DFT results

[r2SCAN+rVV10] Pnma HfSi(001) on I41/a NbO2(101): d_min (film–substrate) = 1.73 angstrom, interface dipole Δ = 0.30 eV